compound & case & theory & remark & core-level N 1s binding energy (from the Fermi level, calibrated to one measured line) [eV] & core-level N 1s binding-energy shift (relative to the substrate's own line) [eV] & final-state (screening) part of the N 1s shift (relative to the substrate's own line) [eV] \\
\hline
pristine TiN (100) facet & N atom (in C4H13N2Si; bonded to 2 C and Si, and to Ti of the surface) of the adsorbed product of the step SiH(NMe2)3 → SiH(NMe2)2* + NMe2*, surface coverage 0.86 nm⁻² & r2SCAN ΔSCF on r2SCAN+rVV10 geometries & its lab check passed, but had no case like this; the program warned about the relaxation's electronic state; the product may have lower forms; the hole is probably overscreened in this small cell & 399.34 & 2.12 & 1.45 \\